First-principles data

## orthorhombic AsNbO4 [#31]
LDA results
computed energy band gap: 2.55 eV